Computed values

PBEsol on HSE06 geometries predicts that Tc_Ti in rutile titanium dioxide (charge +1, spin 1, about C2 symmetry, nucleus: Ti with 6 O at 1.88 to 2.03 Å, 3.01 Å from the atom with the most spin, mean of 2 alike) (remark: not checked against measurements) has a ⁴⁷Ti quadrupolar coupling constant of -15.3 MHz. HSE06 hybrid DFT gives the Ti_Mg–Al_Mg complex in magnesium oxide (charge +1, spin 1, about C2v symmetry, nucleus: Ti with 6 O at 2.14 to 2.17 Å, part of the defect and with the most spin) (remark: not checked against measurements) a ⁴⁷Ti quadrupolar coupling constant of -32.7 MHz and a nuclear quadrupole coupling asymmetry η of 0.01.